Computed values

r2SCAN meta-GGA run on Au3Pt [I4/mmm] finished: total magnetic moment per atom = 0.00 Bohr magnetons per atom
r2SCAN meta-GGA run on AlSc3La4O12 [P21/c] finished: total magnetic moment per atom = 0.00 Bohr magnetons per atom
HSE06 hybrid DFT run on In2Sc4O9 [P-3c1] finished: total magnetic moment per atom = 0.00 Bohr magnetons per atom
r2SCAN meta-GGA run on BaS9 [C2] finished: total magnetic moment per atom = 0.00 Bohr magnetons per atom
r2SCAN meta-GGA run on NbTi3N4 [Pm-3m] finished: total magnetic moment per atom = 0.00 Bohr magnetons per atom
rev-vdW-DF2 run on Ac2O2Te5 [Cmcm] finished: total magnetic moment per atom = 0.00 Bohr magnetons per atom
r²SCAN+rVV10 run on KBaCu2Sb2 [P4mm] finished: total magnetic moment per atom = 0.00 Bohr magnetons per atom
HSE06 hybrid DFT run on K2ZnSn [Cmcm] finished: total magnetic moment per atom = 0.00 Bohr magnetons per atom
HSE06 hybrid DFT run on zinc-blende BeS [F-43m] finished: total magnetic moment per atom = 0.00 Bohr magnetons per atom
DFT (PBEsol) run on Ru3CrB8 [P-6m2] finished: total magnetic moment per atom = 0.00 Bohr magnetons per atom
r2SCAN meta-GGA run on ordered Ga0.5Al0.5F2 [Cc] finished: total magnetic moment per atom = 0.00 Bohr magnetons per atom
r²SCAN+U run on NiMg4O5 [R-3m] (remark: the magnetic order is undecided) finished: total magnetic moment per atom = 0.07 Bohr magnetons per atom